The Cl-O pair (Cl off-centre on a vacant Ir site and O off-centre on a vacant Ir site) in cubic iridium (Fm-3m, cubic) (108-atom supercell, d(Cl–O) = 2.23 Å, site separation 2.72 Å, no common host neighbours, Cl coordinated by 4 Ir, O by 2 Ir) was studied in DFT-r2SCAN, where its nearest O–Ir separation equals 1.94 Å and its displacement of O from the ideal lattice site equals 1.21 Å.